Simulation summary

| Formula | Case | Functional | Pt-O distance [Å] | Shortest Pt-N distance (center to ligand) [Å] | Longest Pt-N distance (center to ligand) [Å] | N-Pt-N angle [degrees] | Smallest N-Pt-O angle [degrees] | Largest N-Pt-O angle [degrees] |
|---|---|---|---|---|---|---|---|---|
| gaseous Pt(OH)(Me-amd)⁺ | doublet, cation of: (N,N'-dimethylacetamidinato)(hydroxo)platinum | ωB97X-D3(BJ) | 1.877 | 1.955 | 1.981 | 64 | 127 | 169 |